{"formula": "amorphous phase of In-Ga-Zn-O with 1:2:1 cation stoichiometry", "case": "O atom (neighbours Ga at 1.85 Å (which has 4 O), Ga at 1.88 Å (4 O), Zn at 2.05 Å (5 O); 2.89 Å from the defect) at an O vacancy holding one H (charge 0; as H on metal; the missing O was bonded to 1 In and 2 Ga; nearest metals In at 1.7 Å, Ga at 1.8 Å, In at 2.7 Å, Ga at 2.8 Å and Ga at 3.3 Å)", "xc": "r2SCAN meta-GGA", "remark": "not checked against measurements; a learned potential made the glass; it may ionize in a larger cell; this form is never the stable one in HSE06", "isotropic component of the ¹⁷O hyperfine tensor [MHz]": -98.0, "oxygen-17 principal hyperfine parameter A of smallest magnitude [MHz]": -87.0, "intermediate-magnitude principal value of the ¹⁷O hyperfine tensor [MHz]": -87.0, "¹⁷O HFC tensor principal value of greatest magnitude [MHz]": -120}
{"formula": "clean Mo(110) single-crystal surface", "case": "ordered monolayer of the alkyne C8H6 (R-C≡CH → RCC* + ½ H2, R = phenyl), 3.58 molecules per nm², 1 per cell", "xc": "rev-vdW-DF2", "mean molecule–substrate bond count [per molecule]": 6, "mean C_ads–Mo_surf bond length [Å]": 2.21}
{"formula": "rs-AlN with 6.25% Hf and 2.08% charge-compensating vacancies on the cation sites", "case": "stress-free, one quasi-random Al44Hf3N48 cell", "xc": "r2SCAN+rVV10", "remark": "this method missed its lab check", "energy above the wurtzite phase [meV per formula unit]": 239.8}
{"formula": "gaseous SnCl3(OSiMe3)⁺", "case": "doublet, cation of: trichloro(trimethylsiloxo)tin", "xc": "ωB97X-D3(BJ)", "Hirshfeld spin population on the trimethylsiloxo ligand": 1}
{"formula": "amorphous phase of In-Ga-Zn-O with 1:3:2 cation stoichiometry", "case": "In atom (bonded to 6 O; to 5 O without the defect; 2.92 Å from the defect) at interstitial H (charge +1; as a hydroxyl; nearest metals Ga at 2.3 Å, Zn at 2.7 Å, In at 2.7 Å, Ga at 2.9 Å and In at 2.9 Å)", "xc": "r2SCAN meta-GGA", "remark": "such values missed their lab check, which had only other elements; a learned potential made the glass", "¹¹⁵In C_Q [MHz]": 263, "asymmetry ηQ of the quadrupole coupling tensor": 0.45}
{"formula": "gaseous Si2", "case": "name: disilicon", "xc": "ωB97M-V without VV10//ωB97X-D3(BJ)", "μ_tot [D]": 0.00}
{"formula": "aluminium nitride", "sg": "P6₃mc", "case": "ordered Ga-for-Al substitution (1 per 2 Al sites), wurtzite structure, neutral AlGaN2 cell of symmetry P3m1, Ga fills whole (0001) planes, in tension along [0001], other stresses relaxed", "xc": "r2SCAN meta-GGA", "d(Ga–N) of the most stretched bond at tensile strain ε = 0% [Å]": 1.965, "d(Ga–N) of the most stretched bond at tensile strain ε = 1% [Å]": 1.975, "d(Ga–N) of the most stretched bond at tensile strain ε = 2.5% [Å]": 1.993, "d(Ga–N) of the most stretched bond at tensile strain ε = 5% [Å]": 2.027, "d(Ga–N) of the most stretched bond at tensile strain ε = 7.5% [Å]": 2.072, "d(Ga–N) of the most stretched bond at tensile strain ε = 10% [Å]": 2.127}
{"formula": "glassy MgAl₂O₄", "case": "reaction Al-O + H2O → Al-OH + H-O of one molecule with one Al-O bond, at one 1.83 Å bond picked for a low transition state, with the attacked Al bonded to 4 O, and the leaving O to 3 Al at angles of 112° and 131° to the bond", "xc": "r2SCAN+rVV10", "remark": "barely checked against measurements; a learned potential made the glass; other bonds change too; probably about 0.2 eV too low, to judge by coupled cluster on molecules; the search is unsure in glasses with a metal", "barrier to reaction from the molecule's energetically most favourable state beside the bond [eV]": 0.10}
{"formula": "H interstitial at Si₃N₄/polar Al₀.₂₅Ga₀.₇₅N interfaces", "case": "5.8 Å into the Al0.25Ga0.75N from interface 2, the N face, (000-1), of Al0.25Ga0.75N against Si3N4, bonded to 1 N at charge +1, bonded to 3 Al at charge -1, Fermi level at the VBM of Al0.25Ga0.75N, against H2 molecules", "xc": "HSE06 hybrid DFT", "remark": "one site in one model; not checked against measurements", "formation energy of the +1 charge state [eV]": -1.76}
{"formula": "B-substituted Ga₀.₇₅Sc₀.₂₅N in the rocksalt structure (B cation-site fraction 2.08%)", "case": "stress-free, one quasi-random Ga35Sc12BN48 cell", "xc": "DFT-LDA", "remark": "the same calculation in r2SCAN+rVV10 missed its lab check", "energy above the wurtzite phase [meV per formula unit]": 438.3}
{"formula": "Σ25 (430)[001] symmetric tilt grain boundary in fcc Ir", "xc": "r2SCAN meta-GGA", "remark": "this method missed its lab check", "γGB [J/m^2]": 1.792, "excess volume divided by interface area, δV [Å]": 0.35}
{"formula": "[Al(C₂H₄NO₂)(H₂O)₄]²⁺(aq)", "case": "octahedral, singlet, ligand bound by 1 O on N and 1 carbonyl O, protonated at amide N; ligand, in any protonation state: acetohydroxamate", "xc": "B3LYP-D4/C-PCM with no outer waters", "largest harmonic vibrational wave number ν̃ [cm-1]": 3804}
{"formula": "atomic Cl adsorbed on Ge(111), with one Cl on each top Ge atom", "case": "coverage 0.80 per nm²", "xc": "r2SCAN+rVV10", "remark": "a self-trapped state could be lower; the gap nearly closes, so it's sensitive to the cell and method; a bond of the surface opens", "minimum Cl-Ge distance between adsorbate Cl and surface Ge [Å]": 2.17}
{"formula": "polar orthorhombic (Pca21) Hf0.5Zr0.5O2 with Ce on 12.5% of the cation sites", "case": "stress-free, one quasi-random Hf14Zr14Ce4O64 cell, single domain, axis 1 the long one and 3 along the polarization as counted from fluorite", "xc": "GGA-PBEsol", "remark": "not checked against measurements", "33 component of the piezoelectric strain tensor d [pm/V]": -2.8, "31 component of the piezoelectric strain tensor d [pm/V]": -1.9, "32 component of the piezoelectric strain tensor d [pm/V]": -2.1, "15 component of the piezoelectric strain tensor d [pm/V]": -2.0, "24 component of the piezoelectric strain tensor d [pm/V]": 9.1, "film piezoelectric modulus d33,f under substrate clamping, along c [pm/V]": -4.20}
{"formula": "reaction Ni(CH2CHCH2)(Cp)* → Ni(cyclo[CCHCHCHCH])(CH2CHCH2)* + H* on Si-terminated NiSi2(111) precovered with 5.2 I per nm²", "case": "1.15 nm² cell", "xc": "harmonic transition-state theory on optB88-vdW//rev-vdW-DF2", "remark": "the same calculation in rev-vdW-DF2 missed its lab check on clean surfaces' barriers; the surface itself rearranges; DFT didn't follow the whole path; may be too fast, as any rise to the separated fragments isn't counted", "log10(kf/s⁻¹) at 200 °C": -9.8, "log10(kf/s⁻¹) at 300 °C": -6.0, "log10(kf/s⁻¹) at 400 °C": -3.3, "log10(sr) at 300 °C, with sr the reactive sticking coefficient without blocking by the layer": -14.6}
{"formula": "SiMe4 adsorbed on bare Si(100), with buckled dimers (p(2×2))", "case": "coverage 0.85 per nm², intact", "xc": "HSE06-D3//r2SCAN+rVV10", "remark": "the same calculation in r2SCAN+rVV10 missed its lab check", "adsorption energy E_ads (negative = exothermic) [eV]": -0.66}
{"formula": "pristine (001) facet of C54-type TiSi₂", "case": "N atom (in C12H29N3Ta; bonded to 2 C and Ta) of reacted Ta(NtBu)(NEt2)3 (split into C12H29N3Ta (on Si and Ti) and C4H10N (on Si and Ti)), coverage 0.64 per nm²", "xc": "r2SCAN ΔSCF on r2SCAN+rVV10 geometries", "remark": "its lab check passed, but had no case like this; the thin slab distorts; the surface is metastable, as it has a lower form; other products may be lower", "Fermi-referenced N 1s XPS binding energy calibrated to a single measured peak [eV]": 398.06}
{"formula": "layer of adsorbed CHC on the Si-terminated IrSi(011) slab (axes labelled so that b < a < c)", "case": "1.57 nm² cell", "xc": "rev-vdW-DF2", "remark": "the surface itself rearranges", "electron work function at a surface coverage of 5.1 nm⁻² [eV]": 4.13, "layer-averaged Bader charge of the adsorbates at a surface density of 5.1 nm⁻² [e]": -1.08, "electron work function at a surface coverage of 7.6 nm⁻² [eV]": 3.85, "layer-averaged Bader charge of the adsorbates at a surface density of 7.6 nm⁻² [e]": -0.86, "electron work function at a surface coverage of 12.1 nm⁻² [eV]": 3.72, "layer-averaged Bader charge of the adsorbates at a surface density of 12.1 nm⁻² [e]": -0.97}
{"formula": "the gas-phase dissociative ionization e⁻ + WCl5(AsH3) → WCl5⁺ + AsH3 + 2 e⁻", "xc": "PBE0-D3(BJ)//ωB97X-D3(BJ)", "remark": "not checked against measurements", "Eth (thermochemical, 0 K) [eV]": 9.11}
{"formula": "non-crystalline InGaZnO₄", "case": "O atom (bonded to 1 In, 1 Ga and 1 Zn; 3.10 Å from the defect) at an O vacancy (charge +2; the missing O was bonded to 2 In and 1 Zn; nearest metals In at 1.9 Å, In at 2.3 Å, Zn at 2.4 Å, Ga at 3.4 Å and Ga at 3.5 Å)", "xc": "r2SCAN meta-GGA", "remark": "such values missed their lab check; a learned potential made the glass; includes a lasting rearrangement of the glass", "oxygen-17 quadrupolar coupling C_Q [MHz]": 5.44, "asymmetry ηQ of the quadrupole coupling tensor": 0.16}
{"formula": "CH₃CHCH* → CH₃CCH* + H* on the Mo/N-terminated β-Mo₂N(001) surface", "xc": "harmonic transition-state theory on r2SCAN+rVV10//rev-vdW-DF2", "remark": "the same calculation in rev-vdW-DF2 missed its lab check on barriers", "log10(kf/s⁻¹) at 200 °C": 10.4, "log10(kf/s⁻¹) at 300 °C": 10.9, "log10(kf/s⁻¹) at 400 °C": 11.3, "log10 of the reverse rate constant in s⁻¹ at 300 °C, per site at unit coverages": 8.8}
{"formula": "[Pb(C₆H₅O₇)(H₂O)₂]- in aqueous media", "case": "roughly square pyramidal, singlet, ligand bound by 1 alcohol OH and 2 carboxyl O, protonated at coordinated alcohol O; ligand, in any protonation state: citrate", "xc": "ωB97M-V/SMD//B3LYP-D4 with no outer waters", "Wiberg bond order, Pb–carboxyl O (minimum)": 0.29, "largest Wiberg bond index between Pb and a carboxyl O of the ligand": 0.34, "Wiberg bond order from Pb to the ligand's alcohol OH": 0.24, "lowest Pb–O(H2O) WBI": 0.16, "WBI_max(Pb–OH₂)": 0.18}
{"formula": "clean GaAs (110) facet", "case": "reaction Al(CH3)3(g) → Al(CH3)2* + CH3* (dissociative adsorption; Al(CH3)2 goes to the Ga atom and CH3 to the As atom) at two top atoms that surface each other across a trough (bare Ga and bare As), 1.35 nm² cell", "xc": "transition-state theory on r2SCAN+rVV10", "remark": "this method missed its lab check on barriers", "log10 k_ads→TS (k in s⁻¹) at 400 °C": -3.6, "log10 k_ads→TS (k in s⁻¹) at 550 °C": -0.5, "log10 k_ads→TS (k in s⁻¹) at 700 °C": 1.7}
{"formula": "gas-phase dissociative electron attachment e⁻ + BMe → B + CH3⁻", "xc": "PBE0-D3(BJ)//ωB97X-D3(BJ)", "remark": "not checked against measurements", "Eth (thermochemical, 0 K) [eV]": 3.99}
{"formula": "CsCl-type CaHg", "sg": "Pm3̄m", "case": "r2SCAN structure", "xc": "PBEsol + Boltzmann transport with a constant mean free path", "remark": "the same calculation in r2SCAN missed its lab check; the mean Hall coefficient's sign depends on the scattering that is assumed", "ordinary low-field Hall coefficient RH at 295 K (negative for electrons) [×10⁻¹⁰ m³/C]": 0.446}
{"formula": "H-containing amorphous SiOCN (11 at.% H, simulated as Si₄₀O₄₀N₁₈C₁₀H₁₄)", "case": "one CO2 molecule, at one cell's bottleneck, in a ring of 8 Si, 1 C, 1 N and 6 O atoms, centred 1.93 Å from the nearest atom of the undisturbed glass, closest contact O to O 2.40 Å", "xc": "transition-state theory on r2SCAN+rVV10", "remark": "not checked against measurements; the glass is a bond-switching model; for the intact gas, which may also react with the glass; uncertain by an order of magnitude or more; a real film may be far more permeable", "log_10 of the 200 °C dilute-gas permeability through that cell, expressed in mol s⁻¹ m⁻¹ Pa⁻¹": -34.7, "log_10 of the 400 °C dilute-gas permeability through that cell, expressed in mol s⁻¹ m⁻¹ Pa⁻¹": -29.2}
{"formula": "In-Ga-O in the amorphous phase (In:Ga at. ratio 3:1)", "case": "In atom (neighbours O at 2.06, 2.11, 2.18, 2.26, 2.31 and 2.57 Å; nearest metal In at 3.08 Å; 4.98 Å from the defect) at an O vacancy (charge +1; the missing O was bonded to 1 In and 2 Ga; nearest metals Ga at 1.7 Å, Ga at 2.2 Å, In at 2.2 Å, In at 3.2 Å and Ga at 3.2 Å)", "xc": "r2SCAN meta-GGA", "remark": "not checked against measurements; a learned potential made the glass; this method's Ga and In couplings were 30 to 70% too small in two measured radicals; the isotropic part lacks core polarization; this form is never the stable one in HSE06", "Fermi contact term for ¹¹⁵In [MHz]": 112, "¹¹⁵In A-tensor principal value (smallest by absolute value) [MHz]": 109, "principal hyperfine parameter Aii of ¹¹⁵In (second largest in magnitude) [MHz]": 110, "principal hyperfine parameter Aii of ¹¹⁵In (largest in magnitude) [MHz]": 116}
{"formula": "La in place of Zr at the 180° domain wall on (010) in polar orthorhombic (Pca21) ZrO2", "case": "with the tetragonal pattern reversed and the polar layers in register, which is locally Pbca, charge -1, defect at (0, 0, 0) of the non-polar parent's cell, one defect per 54 Å² of wall, wall moving with oxygen crossing the cation plane", "xc": "LDA on r2SCAN+rVV10 geometries", "remark": "not checked against measurements", "domain-wall propagation barrier in the absence of the defect, at equal wall area [eV]": 0.690}
{"formula": "decomposition of adsorbed MoF₅ to adsorbed MoF₄ and adsorbed F on the silicon-terminated (101̄1) face of hexagonal MoSi₂", "xc": "rev-vdW-DF2", "remark": "this method missed its lab check; the surface itself rearranges; it probably has a faster way to split; further bonds break past the saddle", "activation energy from the adsorbed reactant [eV]": 0.13, "Ea,app (from the gas-phase reactant) [eV]": -2.20}
{"formula": "amorphous HfO2 between TiN(001) electrodes with 5.2 more O per nm²", "case": "N atom (bonded to 5 Ti at 2.10 to 2.20 Å and 1 Hf at 2.66 Å; in the electrode's outer plane) in a stack", "xc": "PBEsol ΔSCF on r2SCAN geometries", "remark": "atoms' shifts narrowly missed their lab check; one small model of the interface; the stack has a lower, rebuilt form", "XPS binding energy of N 1s with respect to the Fermi level, calibrated to a single experimental line [eV]": 396.84, "relative N 1s binding energy (mean line inside the electrode set to zero) [eV]": -0.66, "initial-state component of the nitrogen 1s chemical shift from the mean peak position inside the electrode [eV]": -0.54, "core-hole screening contribution to the N 1s binding energy shift from the average line position inside the electrode [eV]": -0.12}
{"formula": "reaction Co(tmeda)Cl2* → Co(CH3N(CH2)CH2CH2N(CH3)CH3)Cl2* + H* on Co/Si-terminated CoSi(100)", "case": "tmeda: tetramethylethylenediamine", "xc": "r2SCAN+rVV10//rev-vdW-DF2", "remark": "the same calculation in rev-vdW-DF2 missed its lab check; the energy of spin polarization is rev-vdW-DF2's; the barrier may be far too high, as the path may not begin at the reactant's lowest pose; the slab's lower magnetic state isn't used", "activation energy from the adsorbed reactant [eV]": 1.28}
{"formula": "gaseous Ti(NEtMe)2", "case": "name: bis(ethylmethylamido)titanium", "xc": "ωB97M-V//ωB97X-D3(BJ)", "proportion of Ti 3d character in the vertically ionised molecular orbital [%]": 51, "proportion of Ti 4s character in the vertically ionised molecular orbital [%]": 42, "r_rms of the orbital vacated on vertical ionisation [Å]": 1.7}